Simulation summary

Within PET-OMAD-S (machine-learned potential), Ga at the Au position (next to 8 Au and 6 Mg) in Mg<sub>2</sub>Au<sub>4</sub>Sn (C2/m, no. 12) (1 in every 24 substituted) is found to have an energy of substitution of -0.2 eV.
Within PBEsol, Br at the Te position in Cs<sub>2</sub>PdSeTe (Cm, no. 8) (1 in every 7 substituted) is found to have an energy of substitution of -0.3 eV.
Hf at the Ta position in A15 Ta<sub>3</sub>Au (1 in every 24 substituted) was studied in PBEsol, where its energy of substitution equals -0.4 eV.
N at the O position (site 4 of 8) in Ca<sub>3</sub>LaTi<sub>4</sub>O<sub>12</sub> (Pm, no. 6) (1 in every 24 substituted) was studied in SevenNet-l3i5 (machine-learned potential), where its energy of substitution equals 2.9 eV.
Sc at the Ti position in Ti<sub>3</sub>AlC (Pm-3m, no. 221) (1 in every 24 substituted) was studied in OFR2 (remark: doubtful: it includes the strain energy of another functional's geometry), where its energy of substitution equals 0.2 eV.
Within PBEsol, Pd at the Sn position in zeta′-Au<sub>5</sub>Sn (1 in every 4 substituted) (remark: doubtful) is found to have an energy of substitution of 0.3 eV.
Within optB88-vdW, Bi at the Si position in CuInSiO<sub>4</sub> (Imma, no. 74) (1 in every 6 substituted) (remark: doubtful: it includes the strain energy of another functional's geometry) is found to have an energy of substitution of 4.0 eV.
Within HSE06, Co at the Mn position in Li<sub>2</sub>MnBr<sub>5</sub> (Cm, no. 8) (1 in every 4 substituted) is found to have an energy of substitution of 1.4 eV.
Within r²SCAN, Ru at the Fe position in FeIr<sub>2</sub>Pt (I-4m2, no. 119) (1 in every 8 substituted) is found to have an energy of substitution of 0.7 eV.
As at the Se position in RbAg<sub>3</sub>Se<sub>2</sub> (P-3m1, no. 164) (1 in every 12 substituted) was studied in SOGGA (remark: doubtful: it includes the strain energy of another functional's geometry), where its energy of substitution equals 2.0 eV.
Within r²SCAN+SOC, Se at the P position (3-fold site) in RhNiP (P31m, no. 157) (1 in every 9 substituted) (remark: doubtful: it includes the strain energy of another functional's geometry) is found to have an energy of substitution of 1.5 eV.
Within PET-OMat-S (machine-learned potential), C substituting for N in B5N4P (I-4) (1 in 16) is found to have an energy of substitution of 2.3 eV.
Within r²SCAN+rVV10, In at the Ga position in ZnGa<sub>2</sub>SiAs<sub>4</sub> (I-42m, no. 121) (1 in every 10 substituted) is found to have an energy of substitution of 0.3 eV.
Within PET-OMat-S (machine-learned potential), Ga at the Si position (10-fold site) in Co<sub>2</sub>AuSi<sub>4</sub> (R-3m, no. 166) (1 in every 16 substituted) is found to have an energy of substitution of 0.6 eV.
Cd substituting for Mg (site 2 of 3) in Mg7Sb (P-6m2) (1 in 42) was studied in HSE06 (remark: doubtful), where its energy of substitution equals -0.3 eV.
Within rev-vdW-DF2, Br substituting for S (site 2 of 4) in Y5S7 (C2/m) (1 in 21) (remark: doubtful: it includes the strain energy of another functional's geometry) is found to have an energy of substitution of 1.0 eV.
Within r²SCAN, S at the P position (site 2 of 2) in Ta<sub>5</sub>As<sub>2</sub>P<sub>3</sub> (P-6m2, no. 187) (1 in every 9 substituted) is found to have an energy of substitution of -0.1 eV.
Within r²SCAN+SOC, Si substituting for C in Ta3AlC2 (P63/mmc) (1 in 16) (remark: doubtful: it includes the strain energy of another functional's geometry) is found to have an energy of substitution of 4.3 eV.
Within HSE06, W at the Mo position in Nb<sub>2</sub>MoCu (P4/mmm, no. 123) (1 in every 8 substituted) is found to have an energy of substitution of 0.3 eV.
Te at the As position (site 3 of 3) in Al<sub>7</sub>N<sub>2</sub>As<sub>5</sub> (Cm, no. 8) (1 in every 10 substituted) was studied in SCAN+rVV10 (remark: doubtful: it includes the strain energy of another functional's geometry), where its energy of substitution equals 0.8 eV.
Within HSE06, Co at the Nb position in NbRh (P4/mmm, no. 123) (1 in every 16 substituted) (remark: doubtful) is found to have an energy of substitution of 0.5 eV.
Within PET-OMat-S (machine-learned potential), Cd at the Zn position (site 2 of 3) in ScHf<sub>2</sub>Zn<sub>9</sub> (C2/m, no. 12) (1 in every 27 substituted) is found to have an energy of substitution of 0.5 eV.
Nb at the Ti position in ZrTi<sub>2</sub>N (Cmmm, no. 65) (1 in every 18 substituted) was studied in HSE06, where its energy of substitution equals 0.3 eV.
Ga at the Si position in LiNi<sub>2</sub>Si (Fm-3m, no. 225) (1 in every 8 substituted) was studied in r²SCAN+SOC, where its energy of substitution equals 0.7 eV.
Within SG4, Sb at the Cu position in Cu<sub>2</sub>ZnSiS<sub>4</sub> (Pmn2<sub>1</sub>, no. 31) (1 in every 8 substituted) (remark: doubtful: it includes the strain energy of another functional's geometry) is found to have an energy of substitution of 3.1 eV.
Within PBEsol, Ca substituting for K in K2H2FeOF5 (C2/c) (1 in 8) is found to have an energy of substitution of -2.8 eV.
Within r²SCAN+rVV10, Rh at the Ru position in WMoRu<sub>3</sub>Co<sub>3</sub> (P-6m2, no. 187) (1 in every 9 substituted) is found to have an energy of substitution of -0.4 eV.
Pd substituting for Co (13-fold site) in Ti5Co3 (P4/mmm) (1 in 12) was studied in MACE-MPA-0 (machine-learned potential), where its energy of substitution equals 0.1 eV.
Bi at the Sn position in AuSnAs (P3m1, no. 156) (1 in every 9 substituted) was studied in r²SCAN+D3(BJ)-ATM, where its energy of substitution equals 0.3 eV.
Within SCAN+rVV10, Cl at the S position (6-fold site) in Sc<sub>6</sub>ZrS<sub>8</sub> (Fm-3m, no. 225) (1 in every 32 substituted) (remark: doubtful: it includes the strain energy of another functional's geometry) is found to have an energy of substitution of 1.4 eV.
Within r²SCAN, Co at the Fe position in Bi<sub>2</sub>FeAlO<sub>6</sub> (R-3, no. 148) (1 in every 4 substituted) (remark: not the ground state) is found to have an energy of substitution of 1.4 eV.
Within OFR2, Ag at the Au position (next to 12 Au) in NiAu<sub>3</sub> (P4/mmm, no. 123) (1 in every 24 substituted) (remark: doubtful: it includes the strain energy of another functional's geometry) is found to have an energy of substitution of -0.2 eV.